Calculated properties

Q: What does RPBE//rev-vdW-DF2 give for the reaction Al(N(CH3)2)2(Cp)* → Al(N(CH3)2)2* + (Cp)* on Al-terminated RuAl(100) (remark: an adsorbate's ring lies on the surface, and has nearly left its metal)?
A: The energy barrier for the surface reaction from the adsorbed initial state is 0.27 eV.

Task: estimate the r²SCAN+rVV10//rev-vdW-DF2 result for the reaction cyclo[C(CHCH)CH(O)CHCHCH]* → cyclo[C(CHC)CH(O)CHCHCH]* + H* on Rh(100) (remark: the same calculation in rev-vdW-DF2 missed its lab check).
Answer: energy barrier for the surface reaction from the adsorbed initial state 0.55 eV

Task: estimate the r²SCAN+rVV10//rev-vdW-DF2 result for CH₃OH(ads) → CH₂OH(ads) + H(ads) on Ru(0001) with 1.3 nm⁻² of preadsorbed 2,3-dimethylbutadiene (1.59 nm² cell, dmbd: 2,3-dimethylbutadiene) (remark: the same calculation in rev-vdW-DF2 missed its lab check on clean surfaces' barriers).
Answer: energy barrier for the surface reaction from the adsorbed initial state 0.68 eV and reverse activation energy relative to the separately adsorbed products 0.94 eV

Q: What does RPBE//rev-vdW-DF2 give for the reaction cyclo[CCHCHCHCH]* → cyclo[CCCHCHCH]* + H* on Si-terminated PtSi(011) (axes b < a < c) precovered with 12.7 Pt per nm² (surface cell area 1.58 nm²) (remark: the surface itself rearranges; the layer rearranges into a lower form than its reference; an adsorbed state may be short-lived; the layer has a lower arrangement that the search missed; counts from the reactant's rearranged layer; the top may be too high, as its layer is in a higher form than the reactant's; the layer is metastable)?
A: The energy barrier for the surface reaction from the adsorbed initial state is 1.03 eV.